DFT results

r2SCAN+rVV10 predicts that tricarbonyl(cycloheptatriene)molybdenum adsorbed on a full inhibitor layer of aniline (bound by aniline → C6H6N* + ½ H2; 2.6 per nm²), less one molecule per cell, on bare Mo(110) (1.54 nm² cell) (remark: the adsorbed molecule has taken so much charge that it has all but reacted) has a nearest-neighbour distance from the molecule's O to surface Mo of 2.06 Å, a nearest-neighbour distance from the molecule's C to surface Mo of 2.13 Å, a h(Mo) of the precursor above the uppermost heavy atom of the unperturbed layer of 0.2 Å and a net QTAIM (Bader) charge of the adsorbed species of -3.16 e.